First-principles data

Compound, System, Functional, Remark, Result
gas-phase reaction Al(CH3CH(CH3)O)(CH3)2 + SiCl(OSiH3)3 → Al(CH3CH(CH3)O)(CH3)Cl + Si(CH3)(OSiH3)3, second reactant: a molecular model of a chloride; surface modeled: silica, transition-state theory with Eckart tunneling on ωB97M-V//ωB97X-D3(BJ), "not checked against measurements; the pair has a much lower bound form, so the molecule may stay on the site instead; another of the model's groups binds in the highest saddle, which may lie too low", "log10 of the rate constant in cm³ molecule⁻¹ s⁻¹ (100 °C, high-pressure limit) -25.6; log10 of the rate constant in cm³ molecule⁻¹ s⁻¹ (200 °C, high-pressure limit) -24.1; log10 of the rate constant in cm³ molecule⁻¹ s⁻¹ (300 °C, high-pressure limit) -23.0; log10 of the rate constant in cm³ molecule⁻¹ s⁻¹ (400 °C, high-pressure limit) -22.2"
amorphous In-Ga oxide (In:Ga = 1:2), "Ga atom (bonded to 4 O; to 5 O without the defect; 3.17 Å from the defect) at an O vacancy holding one H (charge -1; as H on metal; the missing O was bonded to 2 In and 1 Ga; nearest metals Ga at 1.6 Å, In at 2.4 Å, In at 2.5 Å, Ga at 3.2 Å and Ga at 3.4 Å)", LAK on r²SCAN geometries, "such values missed their lab check; a learned potential made the glass; metals trap two of the electrons, and in HSE06 such forms are almost never as stable as charge +1; includes a lasting rearrangement of the glass", quadrupole coupling C_Q of ⁷¹Ga -29.6 MHz